Simulation summary

quartz (silicon dioxide) (P3<sub>2</sub>21), Tc replacing Si, net spin moment: 1 μB for charge +2, 2 μB for charge +1 by DD-r2SCAN (remark: such values missed their lab check) -> PL band width W(0 K) for electron capture by the +2 state 0.67 eV
4H-carborundum (P6<sub>3</sub>mc), Mg replacing Si adjacent to P replacing C, 4H polytype, charge +2, spin 3/2, on the quasi-cubic site of C and the quasi-cubic site of Si, about C3v symmetry, nucleus: P with 3 Si at 2.17 Å and 1 Mg at 2.39 Å, part of the defect, 3.18 Å from the atom with the most spin by PBEsol on HSE06 geometries (remark: the isotropic part lacks core polarization; in a test radical the isotropic part was over 25% off the all-electron value) -> ³¹P Fermi contact hyperfine constant 97.8 MHz, axial hyperfine parameter b of phosphorus-31 (with A∥ = a + 2b) 20.8 MHz
hexagonal tantalum disilicide (P6<sub>2</sub>22), In diffusing interstitially by DFT (r2SCAN) (remark: not checked against measurements) -> migration energy along [001] 2.09 eV, migration energy for three-dimensional diffusion 2.38 eV, solution energy at the highest saddle point, relative to bulk In 7.85 eV
ferroelectric orthorhombic zirconium oxide, Nb replacing Zr by hybrid DFT (HSE06) (remark: less sure for a partly filled d or f shell; the carriers may be the host's own; a charge may not be stable; the host's gap may be too narrow; this method missed its lab check) -> transition level (-/4-) above E<sub>v</sub> 5.21 eV, transition level (-/4-) below E<sub>c</sub> 0.32 eV
interstitial Ga in amorphous Al<sub>3</sub>O<sub>3</sub>N, charge state +2, E<sub>F</sub> at midgap, averaged over the lowest-energy site of each cell by HSE06 on r2SCAN geometries (remark: not checked against measurements; a learned potential made the glass) -> incorporation energy relative to an isolated Ga atom -0.99 eV
polar orthorhombic (Pca21) HfO2 with Tm on 6.25% of the cation sites and compensating vacancies on 1.56% of the O sites, stress-free, one quasi-random Hf30Tm2O63 cell, uniform polarization reversal with the polar and spacer layers swapping roles by DFT (r2SCAN) (remark: not checked against measurements) -> energy of the switched state relative to the initial state, with the dopant sites unchanged 14.4 meV per formula unit, spontaneous polarization P<sub>s</sub> (half the switched charge along c) 47.7 μC/cm²
cubic Y2O3 (Ia-3), Ca on Y's site next to F on O's site, charge +1, spin 1/2, on the Y site with 6 O at a mean 2.28 Å, about C1 symmetry, nucleus: O with 4 Y at 2.22 to 2.38 Å, 2.97 Å from the atom with the most spin by DD-PBE0 on HSE06 geometries -> ¹⁷O isotropic hyperfine coupling constant -7.76 MHz, anisotropic part b of the ¹⁷O hyperfine interaction (A∥ = a<sub>iso</sub> + 2b) -7.83 MHz, ¹⁷O quadrupole coupling constant 1.06 MHz, spin-up minus spin-down electron count in the atom's Voronoi cell 0.043 electrons
tetragonal Al<sub>2</sub>AsSb (P-4m2), Cl interstitial defect, ordered alloy by r2SCAN+rVV10 -> chlorine Bader net charge at a total defect charge of +1 -0.76 e, chlorine Bader net charge at a total defect charge of -1 -1.06 e